Calculated properties

O interstitial near the m-HfO₂(001)/a-SiO₂ interface, 5.1 Å into the monoclinic HfO2 from interface 2, bonded to 3 Hf + 1 O at charge +2, bonded to 3 Hf at charge -2; r2SCAN (remark: one site in one model; a metastable level in HSE06; the defect moves or rebonds away from this site; the same calculation in HSE06 missed its lab check); Fermi level above the monoclinic HfO₂ VBM at which charge states +1 and 0 have equal formation energy: 0.19 eV; Fermi level above the monoclinic HfO₂ VBM at which charge states 0 and -1 have equal formation energy: 1.13 eV; Fermi level above the monoclinic HfO₂ VBM at which charge states -1 and -2 have equal formation energy: 0.91 eV